Simulation summary

Within DFT-r2SCAN, CsPbSb (space group Cmc2₁) (temperature: 600, doping: 20) is found to have an electron conductivity effective mass m*c (n = 10²⁰ cm⁻³, T = 600 K) of 0.60 m₀, a Nv*K* for electrons (n = 10²⁰ cm⁻³, T = 600 K) of 2.3, a peak thermoelectric power factor (PF) for electrons along the most favorable axis at 600 K with a constant relaxation time of 10 fs of 45.9 μW/(cm K²), a hole conductivity effective mass m*c (p = 10²⁰ cm⁻³, T = 600 K) of 0.54 m₀, a complexity factor (p-type, 10²⁰ carriers/cm³, 600 K) of 1.7 and a best-axis power factor S²σ at optimal hole doping at 600 K for a relaxation time of 10 fs of 18.4 μW/(cm K²).

rhombohedral Sb2Te3 (space group R-3m) (temperature: 600, doping: 20) was studied in DFT-r2SCAN, where its electron conductivity effective mass m*c (n = 10²⁰ cm⁻³, T = 600 K) equals 0.21 m₀, its Nv*K* for electrons (n = 10²⁰ cm⁻³, T = 600 K) equals 5.6, its peak thermoelectric power factor (PF) for electrons along the most favorable axis at 600 K with a constant relaxation time of 10 fs equals 77.3 μW/(cm K²), its hole conductivity effective mass m*c (p = 10²⁰ cm⁻³, T = 600 K) equals 0.14 m₀, its complexity factor (p-type, 10²⁰ carriers/cm³, 600 K) equals 12.1 and its best-axis power factor S²σ at optimal hole doping at 600 K for a relaxation time of 10 fs equals 59.0 μW/(cm K²).

ZnUO4 (space group R-3m) (temperature: 600, doping: 20) was studied in DFT-r2SCAN, where its electron conductivity effective mass m*c (n = 10²⁰ cm⁻³, T = 600 K) equals 12.22 m₀, its Nv*K* for electrons (n = 10²⁰ cm⁻³, T = 600 K) equals 0.8, its peak thermoelectric power factor (PF) for electrons along the most favorable axis at 600 K with a constant relaxation time of 10 fs equals 28.1 μW/(cm K²), its hole conductivity effective mass m*c (p = 10²⁰ cm⁻³, T = 600 K) equals 7.99 m₀, its complexity factor (p-type, 10²⁰ carriers/cm³, 600 K) equals 1.5 and its best-axis power factor S²σ at optimal hole doping at 600 K for a relaxation time of 10 fs equals 32.2 μW/(cm K²).